First-principles data

slab model of the orthorhombic Pca21 ZrO$_2$ (111) surface (free-standing, 2 cation layers), c is the polar axis, no adsorbates, in-plane lattice allowed to relax, areas and surface polarity labels refer to the as-cut slab; r2SCAN+rVV10 (remark: not checked against measurements; the film left that phase as it relaxed, and what it became depends on the search); interlayer separation Δz between cation planes 1 and 2 (plane 1 at the positive polar surface) 3.192 Å
vacuum-separated Hf$_{0.5}$Zr$_{0.5}$O$_2$ ($\bar{1}$11) slab containing 5 cation layers and constructed from the monoclinic structure (space group P21/c), clean slab, biaxial strain ε = -3%, Hf planes alternating with Zr planes; r2SCAN+rVV10 (remark: not checked against measurements); cation interlayer distance d_1,2, counted from the higher-vacuum-level face 3.202 Å; cation interlayer distance d_2,3, counted from the higher-vacuum-level face 3.197 Å; cation interlayer distance d_3,4, counted from the higher-vacuum-level face 3.198 Å; cation interlayer distance d_4,5, counted from the higher-vacuum-level face 3.204 Å
vacuum-separated HfO$_2$ (101) slab containing 5 cation planes and constructed from the tetragonal structure (space group P42/nmc), 3.6 × 3.6 × 5.2 Å cell setting, +1.5% equibiaxial strain, adsorbate-free; r2SCAN+rVV10 (remark: not checked against measurements; it may have no barrier to the lower form; only metastable); distance between cation planes 1 and 2, counting inward from the surface (average of top and bottom faces) 2.852 Å; distance between cation planes 2 and 3, counting inward from the surface (average of top and bottom faces) 2.877 Å